crystal & symmetry & case & method & volume [Å³ per atom] \\
\hline
Ta4NiAl11 & C222 & +2% biaxial strain in the (001) plane & LDA & 15.6 \\